When the band of the bend of SiH bonded to three Si (10 modes per cell) at the reacting site before the step Si-H* + Hf(NEtMe)4 → Si-Hf(NEtMe)3* + HNEtMe on fully H-covered Si(111) surface (one terminal H per first-layer Si) (slab model with a cell area of 1.2 nm²) is calculated with rev-vdW-DF2, the harmonic vibrational frequency (intensity-weighted average) is 601 cm-1.
We ran HSE06 on oxygen vacancy near the a-HfO2/a-SiO2 interface (0.3 Å into the amorphous HfO2 from interface 1, total charge 0, reaction: the O vacancy + H2 → 2 H on its cations) (remark: one path at one site in one model; the H2 is bound to the site; the reactants have a lower arrangement; not checked against measurements) and found that its barrier for the forward reaction is 0.23 eV and its energy of the final state relative to the initial state is -1.17 eV.
We ran r2SCAN+rVV10 on the band of the bend of NH bonded to three Al (2 modes per cell) at the reacting site after the step N-H* + Hf(NEtMe)4 → N-Hf(NEtMe)3* + HNEtMe on NH2/H-terminated AlN(10-10) (one NH2 on each surface Al, one H on each surface N) (slab model with a cell area of 0.9 nm²) (remark: noisy force constants; the product may have lower forms) and found that its lowest harmonic frequency in the band is 1036 cm-1 and its highest harmonic frequency in the band is 1070 cm-1.
When a bilayer of GaSe-type In2SSe (S-In-In-Se from the bottom) on InSe in AbbA BccB stacking (sites lettered from the bottom, anions in capitals, strained to a common lattice) is calculated with r2SCAN+rVV10 (remark: not checked against measurements), the VBM relative to the vacuum level above (at 0.15 of the way from Γ to K) is -5.930 eV, the layer 1 character of the valence-band maximum (bottom layer = 1) is 59 %, the layer 2 character of the valence-band maximum (bottom layer = 1) is 41 %, the conduction band edge at Γ with respect to the vacuum level above the slab is -4.392 eV, the layer 1 character of the conduction-band minimum (bottom layer = 1) is 21 % and the layer 2 character of the conduction-band minimum (bottom layer = 1) is 79 %.